DFT results

## SrFe2Sb2 in I4/mmm, no. 139
r²SCAN results
volume: 24.3 Å³/atom